According to optB88-vdW, a palladium atom occupying a nickel lattice site (PdNi) (site 2 of 3) in Ni5Ba6O15 [R32] (1 in every 5 substituted) has a M_tot per cell of 2 μB and a max. atomic spin moment ms of 1.480 μB.
According to MACE-MPA-0 (machine-learned potential), a (110) slab of calcium pyrovanadate [C2/m] (11.2 Å slab) has a γ_surf of 0.52 J/m2.
At the DFT (r2SCAN) level, the (010) surface of Fe2C [Pbcm] (4.9 Å film) shows a γ_surf of 2.80 J/m2.
According to DFT (r2SCAN), a (110) slab of AgHS [Ama2] (6.5 Å slab) has an electron affinity χ of 3.15 eV.
According to DFT (r2SCAN), a neutral N vacancy (site 1 of 3) in Hf5TiN5 [C2/m] (33-atom cell) has a mean outward NN displacement Δr around the defect of 0.044 angstrom and a largest host-atom relaxation distance of 0.069 angstrom.
According to DFT (r2SCAN), a (100) slab of ZnIr3 [Imm2] (4.1 Å slab) has a calculated energy gap of 0.00 eV.
According to DFT (LDA), Si substituting for Sb in Al4Sb3P [P-43m] (4.17% Si) has a calculated largest energy gap near the Fermi level of 0.820 eV and a calculated highest occupied to lowest unoccupied eigenvalue gap of 0.000 eV.
According to r2SCAN+rVV10, a (110) slab of CuNiYMg [F-43m] (11.4 Å slab) has a γ_surf of 1.31 J/m2.
At the DFT (LDA) level, the (100) surface of CaNi2Ga2 [I4/mmm] (4.1 Å film) (remark: doubtful: it includes the strain energy of another functional's geometry) shows a γ_surf of 1.37 J/m2.
At the DD-RSH-CAM level, a neutral vacancy on the sodium sublattice (VNa) (site 1 of 2) in sodium hexafluorogallate [R-3] (cell size N_atoms = 30) shows a calculated highest occupied to lowest unoccupied eigenvalue gap of 0.000 eV, a M_tot per cell of 1 μB and a max. atomic spin moment ms of 0.176 μB.
At the HSE03 level, a (11-20) slab of cobalt aluminide [P3m1] (4.0 Å slab) shows a magnetization M of 0.93 μB/atom.
According to DFT (r2SCAN), Cd2MgSe3 [Cc] has a heat of formation of -0.99 eV/atom.
According to MS0, the (110) surface of Cs2SeCl6 [Fm-3m] (10.9 Å film) has an electron affinity χ of 3.72 eV.
According to DFT (r2SCAN), HgCd2SeTe2 [I-4m2] has a G_VRH of 14.28 GPa, a VRH-averaged elastic modulus E of 38.65 GPa, an elastic modulus C11 of 68.10 GPa, an elastic modulus C12 of 26.46 GPa, an elastic modulus C13 of 38.30 GPa and an elastic modulus C33 of 53.57 GPa.
At the DFT (r2SCAN) level, a (110) slab of Sn5Te6 [C2/m] (6.2 Å slab) shows a WF of 4.64 eV.
At the DFT (PBEsol) level, TiTa2NbC4 [P4/mmm] shows a density of states N(E) averaged over approximately EF ± 0.4 eV of 0.316 states/eV per atom.
According to r2SCAN+D3(BJ), a bismuth atom occupying a selenium lattice site (BiSe) (next to 1 Ga and 2 In) in GaIn3Se2S2 [Cm] (1 in every 6 substituted) has a calculated largest energy gap near the Fermi level of 0.637 eV and a calculated highest occupied to lowest unoccupied eigenvalue gap of 0.300 eV.
At the r2SCAN+D3(BJ) level, a hydrogen atom occupying an oxygen lattice site (HO) in AgNCO [P2_1/m] (1 in every 8 substituted) shows a lattice parameter a of 3.530 angstrom, a b of 5.752 angstrom, a c lattice constant of 5.811 angstrom, an average distance from the dopant atom to the nearest neighboring atom of 1.028 angstrom and a per-atom volume change ΔV/V0 of -3.042 %.
According to hybrid DFT (HSE06), a neutral vacancy on the selenium sublattice (VSe) in Zn5CdS3Se3 [R3] (pure-element reservoirs, 24-atom supercell) has an E_form of 3.18 eV.
According to AM05, the (11-20) surface of In2GaP2As [P-3m1] (9.5 Å film) (remark: doubtful: it includes the strain energy of another functional's geometry) has a γ_surf of 0.46 J/m2.
At the r2SCAN+SOC level, a (100) slab of Ir4Ru5 [I4/mmm] (16.1 Å slab) (remark: doubtful: it includes the strain energy of another functional's geometry) shows a γ_surf of 3.22 J/m2.
At the hybrid DFT (HSE06) level, a (11-20) slab of RhMg2Sr [R3m] (6.9 Å slab) shows a calculated energy gap of 0.00 eV.
At the rMGGAC level, CuLi6B4O10 [P1] shows a max. atomic spin moment ms of 0.722 μB.
At the PET-OMat-S (machine-learned potential) level, GaPd2MgSr [I-4m2] shows a G_VRH of 17.81 GPa, a VRH-averaged elastic modulus E of 48.65 GPa, an elastic modulus C11 of 76.05 GPa, an elastic modulus C12 of 45.77 GPa, an elastic modulus C13 of 55.20 GPa and an elastic modulus C33 of 83.24 GPa.